We ran r²SCAN + T-matrix and Boltzmann transport on a Ti-for-Ga substitution (Ti(Ga)) in ZnInGaO4 (indium gallium zinc oxide) (space group No. 160) (ordered host, 1×10²⁰ defects per cm³ in charge state +1, excluding free-carrier scattering) (remark: this method missed its lab check on dopants that give free carriers; the real, disordered material conducts heat much less well) and found that its mean phonon-defect scattering rate τ⁻¹ at 1.5 THz from the mass perturbation V_M alone is 0.052 ns⁻¹.
When F adatom on clean wz-ZnO(10-10), single-adatom limit is calculated with HSE06+D3(BJ)//r²SCAN+rVV10 (remark: not checked against measurements; the program warned about an electronic state), the atomic adsorption energy with respect to the isolated atom (negative means binding) is -1.815 eV.
We ran PBEsol on the solute Co on the (111) surface of Cu (space group Fm-3m) (unreconstructed, with the B step (close-packed, with a triangular microfacet), on the vicinal (332) surface with terraces 11.7 Å wide, one Co per 7.6 Å of step, with Co in place of a top-layer Cu atom in the terrace's middle) and found that its magnetic moment on the Co atom is 1.3 μB.
When a near-interface H interstitial at SiO2 on GaN(1-100) (3.5 Å into the amorphous SiO2 from interface 2, bonded to 1 O at charge +1, bonded to 1 Si at charge -1, Fermi level at the VBM of GaN, against H2 molecules) is calculated with HSE06 (remark: one site in one model; its depth differs with its charge; not checked against measurements), the ΔE_f, charge state +1 is -2.24 eV.
When the reaction O-H* + TiCp(NMe2)3 → O-Ti(C5H5)(NMe2)2* + HNMe2 (first ligand exchange) on hydroxylated α-Al2O3(0001), with 15.3 bridging OH per nm² (1.37 nm² cell) is calculated with r²SCAN+rVV10, the theoretical pre-reaction bandgap of the thin slab with surface states included is 4.96 eV and the theoretical thin-slab band gap including surface states at the transition state is 2.81 eV.
We ran RPBE//r²SCAN+rVV10 on the reaction HCl(g) → HCl(surface, split or whole) on rearranged form of amorphous SiO2 with OH, after adsorbing 0.7 HCl per nm² (1.45 nm² cell) (remark: not checked against measurements; a rebuilt layer, which a real surface needn't reach; one patch of a glass that a learned potential made) and found that its mean reaction energy between zero coverage and this coverage is -0.39 eV.
We ran RPBE//rev-vdW-DF2 on H2O(a) → OH(a) + H(a) on the Ir(111) surface with a preadsorbed chlorine density of 7.8 atoms/nm² (surface cell area 1.03 nm²) (remark: not checked against measurements; the layer rearranges into a higher form than its reference, and a lower one may exist; the search may have missed a lower arrangement of the layer) and found that its reaction energy E_rxn, non-interacting separate adsorbates is 1.21 eV.
When the reaction H* + H* → H2(g) (recombinative desorption) at two bonded surface atoms (In-H and N-H) on otherwise unpassivated InN(11-20) surface (1.40 nm² surface cell) is calculated with r²SCAN+rVV10, the transition-state interatomic distance of the H–H bond made in the reaction is 0.96 Å, the TS bond length of the In–H bond that is cleaved is 2.13 Å, the TS bond length of the N–H bond that is cleaved is 1.43 Å and the lower bound on ν_imag at the transition state is 1355 cm^-1.
We ran RPBE on B substituting for Si at the coincidence interface of tetragonal WSi2(110) with Si-terminated 3C-SiC(111) (one solute atom per 0.71 nm², matched at 4:9 surface cells, rotated by 0.2°, SiC strained by -1.7% and -2.5%) (remark: the same calculation in r2SCAN missed its lab check; an idealized interface, with no sites tried inside the SiC; includes a transfer of charge that parted faces wouldn't have) and found that its change in Griffith work of interfacial separation per solute atom (Rice-Wang, negative if embrittling), solute on the SiC fracture surface is -1.17 eV.
When Co_Mo + H adatom pair in a suspended 2H-MoS2 monolayer is calculated with HSE06 (remark: such sites, shapes and spins missed their lab check), the μ_spin, net, at charge +2 is 0.0 μB, the nearest-neighbour Co–S distance in charge state +2 is 2.19 Å, the Q_B(Co) at q = +2 is 0.54 e, the nearest-neighbour H–S distance in charge state +2 is 1.35 Å, the perpendicular height of the H atom above the sheet's outermost atomic plane for q = +2 is 1.18 Å and the Q_B(H) at q = +2 is 0.05 e.
When an O atom (bonded to 2 In, 1 Ga and 1 Zn; to 1 In, 1 Ga and 1 Zn without the defect; 3.23 Å from the defect) at interstitial H (charge -1; as a hydroxyl; nearest metals In at 2.6 Å, In at 2.6 Å, In at 2.6 Å, Ga at 2.7 Å and Zn at 2.9 Å) in amorphous In-Ga-Zn oxide (In:Ga:Zn = 5:1:6) is calculated with r2SCAN (remark: not checked against measurements; a learned potential made the glass; it may ionize in a larger cell; metals trap two of the electrons, and in HSE06 such forms are almost never as stable as charge +1; includes a lasting rearrangement of the glass; without the cell's charged background, about 0.2 eV higher per unit of positive charge; with the core hole its sign may differ), the O 1s XPS binding energy shift (initial-state approximation) referenced to the mean of all O sites in the defect-free film is -0.06 eV and the initial-state O 1s core-level binding energy shift relative to the same atom in the defect-free structure is 0.24 eV.
When a gain peak (mostly the bend of CH bonded to two C and Ru) in the infrared difference spectrum (after less before, reacting groups only, field normal to the surface, 20 cm-1 line width) of the step Cu(acac)2 → Cu(acac)* + acac* on Ru(0001) with no preadsorbed species (cell area 1.0 nm²) is calculated with r²SCAN+rVV10 (remark: such values missed their lab check in r2SCAN+rVV10; the product may have lower forms), the harmonic frequency ω is 1400 cm^-1.
We ran CCSD(T)//ωB97X-D3(BJ) on gaseous MoCpMe(CO) (name: carbonyl(cyclopentadienyl)(methyl)molybdenum) (remark: not checked against measurements; a ground state's spin is unsure) and found that its VIE is 7.06 eV, its adiabatic ionization energy (AIE) is 6.20 eV and its EA (adiabatic) is 1.41 eV.
We ran PBE0-D3(BJ)//ωB97X-D3(BJ) on the gas-phase silylation Ti(N(CH3)2)4 + SiH2Cl2 → Ti(N(CH3)2)3(SiHCl2) + HN(CH3)2 (remark: not checked against measurements; part of the path wasn't followed, so the barrier may be higher) and found that its TS enthalpy at 298 K relative to separated reactants (singlet pathway, step 2 of 2) is 62.0 kJ/mol.
When a Cl-for-O substitution paired with a H interstitial defect (Cl(O)–H(i)) in monoclinic zirconia (charge +1, spin 1/2, on the O site with 3 Zr at a mean 2.09 Å, about C1 symmetry, nucleus: Zr with 6 O at 2.11 to 2.27 Å and 1 Cl at 2.44 Å, with the most spin) is calculated with PBEsol on HSE06 geometries (remark: this charge is never the stable one), the net spin within the atom's Voronoi cell is 0.332 electrons.
We ran binary-encounter-Bethe (BEB) theory on G0W0 levels//ωB97X-D3(BJ) on gaseous ZrCl3(NMe2) (name: trichloro(dimethylamido)zirconium) (remark: not checked against measurements) and found that its total cross section for ionization by electron impact at 10 eV is 0.0507 Å², its total cross section for ionization by electron impact at 12 eV is 0.422 Å², its total cross section for ionization by electron impact at 15 eV is 3.27 Å², its total cross section for ionization by electron impact at 20 eV is 8.67 Å², its total cross section for ionization by electron impact at 30 eV is 15.9 Å² and its total cross section for ionization by electron impact at 50 eV is 21.7 Å².